PBEsol predicts that Cr substituting for Hf in HfO2 (P42/nmc) (1 in 8) has a total magnetic moment per cell of 2 μB and a largest atomic spin magnetic moment of 1.653 μB.
HSE06 gives W substituting for Pd in TaPd (P4/nmm) (6.25% W) a density of electronic states g(E) within roughly 0.4 eV on either side of the Fermi level of 0.402 states/eV per atom.